First-principles data

formula & case & theory & remark & result \\
\hline
bare monoclinic HfO2(-111) slab & one impact of a neutral 5 eV F atom, θ = 0° from the surface normal, impact parameter b = 0.80 Å (O, depth 1.2 Å) and 1.59 Å (Hf, depth 1.2 Å), T_slab = 0 K, depth = 0 at the topmost host atom, negative above & r2SCAN molecular dynamics & the total energy wasn't well conserved; one trajectory, not a mean & projectile KE after 1.2 fs 5.24 eV; projectile KE after 9.8 fs 5.43 eV; projectile KE after 18.2 fs 5.63 eV; projectile KE after 26.6 fs 5.48 eV; projectile KE after 35.6 fs 3.12 eV; projectile KE after 41.1 fs 0.59 eV \\
bare W(100) slab & one impact of a neutral 8 eV He atom, incident at 90° to the surface plane, undeflected path 1.45 Å from one W and 1.70 Å from a second, both in the topmost layer, target temperature 0 K, depth increasing inward from the highest host atom & r2SCAN molecular dynamics & one trajectory, not a mean & projectile KE after 0.7 fs 7.94 eV; projectile KE after 4 fs 7.77 eV; projectile KE after 7.4 fs 7.37 eV; projectile KE after 10.9 fs 6.38 eV; projectile KE after 14.9 fs 3.92 eV; projectile KE after 20.4 fs 2.00 eV \\